Simulation summary

1. Ge2Ga2Te5 in P-3m1: PBE (remark: doubtful) electronic DOS in a window of about ±0.2 eV centered on the Fermi energy 0.350 states/eV per atom
2. CuInO₂ in No. 36, at 2.5 GPa: PBE electronic DOS in a window of about ±0.2 eV centered on the Fermi energy 0.184 states/eV per atom